Q: What does r2SCAN+rVV10 give for FrZnBi (P-6m2, hexagonal)?
A: The imaginary part of the interband dielectric function at 3 eV is 10 and the imaginary part of the interband dielectric function at 5 eV is 3.6.

Task: estimate the r2SCAN meta-GGA result for BaAuZnSn2 (I-4m2, tetragonal).
Answer: worst-axis resistivity scaling figure of merit ρ_0 × λ 21.1 ×10⁻¹⁶ Ω m²

Q: What does r2SCAN+rVV10 give for Mg5InBi4 (C2/m, monoclinic)?
A: The electronic density of states N(E_F) with SO coupling is 0.14 per eV per atom.

Task: estimate the r2SCAN meta-GGA result for Sr3Pd2Si4 (C2/m).
Answer: spectral width of the hyperbolic regime 0.81 eV and ⟨ε_2^inter⟩ (800–2500 nm) 17

Task: estimate the r2SCAN meta-GGA result for Zr2Ni7 (C2/m, monoclinic).
Answer: shear modulus 80.8 GPa, modulus of elasticity in tension 213 GPa, Poisson's ratio 0.32, crystallographic density D_x 8.67 g cm⁻³, bulk modulus of elasticity 197 GPa and A_U 0.48

Task: estimate the r2SCAN+rVV10 result for AgIn5Te8 (F-43m, cubic).
Answer: real part ε_1 of the complex permittivity for 633 nm light 13 and dielectric loss factor ε″ at 633 nm wavelength 5.4

Task: estimate the r2SCAN+rVV10 result for C10H18N2O6 (P21, monoclinic).
Answer: electron effective mass along b 5.9 mₑ

Q: What does r2SCAN meta-GGA give for ordered Cs0.5Rb1.5OsO4 (P-3m1, trigonal)?
A: The energy offset ΔE to the next same-spin valence band is 0.00 eV.

Q: What does r2SCAN meta-GGA give for Mg3PdAl3Si2 (P-62m, hexagonal)?
A: The absorption cross section per unit volume of a small sphere in water from 400 to 700 nm is 9.4 μm²/μm³ and the absorption cross section per unit volume of a small sphere in water from 700 to 1350 nm is 3.0 μm²/μm³.

Task: estimate the r2SCAN meta-GGA result for Sc2Zn2Al (Immm, orthorhombic).
Answer: worst-axis resistivity scaling figure of merit ρ_0 × λ 17.3 ×10⁻¹⁶ Ω m² and transport spin polarization P_t 4 %

Task: estimate the r2SCAN meta-GGA result for Ca4AgCd3 (R-3m, rhombohedral).
Answer: absorption cross section per unit volume of a small sphere in water from 400 to 700 nm 37 μm²/μm³ and absorption cross section per unit volume of a small sphere in water from 700 to 1350 nm 4.7 μm²/μm³

Q: What does r2SCAN meta-GGA give for Y2NbPd9 (P4/mmm, tetragonal)?
A: The n(Y 4d) per atom summed over filled states is 2.0, the centroid of the occupied Y 4d PDOS (E_F = 0) is -2.97 eV, the n(Nb 4d) per atom summed over filled states is 3.9, the centroid of the occupied Nb 4d PDOS (E_F = 0) is -3.35 eV, the n(Pd 4d) per atom summed over filled states is 9.3 and the centroid of the occupied Pd 4d PDOS (E_F = 0) is -3.10 eV.

Q: What does r2SCAN meta-GGA give for BaPd3S4 (Pm-3n, cubic)?
A: The electronic DOS at the Fermi energy is 0.13 per eV per atom.

Task: estimate the r2SCAN meta-GGA result for Sc6PS4 (Cmcm, orthorhombic).
Answer: unscreened Drude ħω_p 2.28 eV, smallest principal Drude plasma energy ħω_p 2.12 eV, lowest plasmon excitation energy 18.58 eV, plasmonic quality factor −ε_1/ε_2 at 633 nm 0.51, α_s (opaque sample) 45 % and daylight transmission at 10 nm thickness 51 %

Q: What does r2SCAN meta-GGA give for Y4ScP5 (I4/m, tetragonal)?
A: The V/N is 22 Å^3/atom.

Task: estimate the r2SCAN meta-GGA result for LiGd2RhO6 (P21/c, monoclinic).
Answer: Gd 5d PDOS at E_F (states/eV/Gd atom) 0.038, Gd 4f PDOS at E_F (states/eV/Gd atom) 0.010, Rh 4d PDOS at E_F (states/eV/Rh atom) 0.92 and O 2p PDOS at E_F (states/eV/O atom) 0.14